First-principles data

three-coordinate oxygen vacancy neighboring tin in the polar HfO2 polymorph at a relative chemical potential Δμ(O) of −4 eV by HSE06 hybrid DFT => depth of the first electron 3.28 eV, optical depth of the first electron 4.78 eV, binding energy 0.171 eV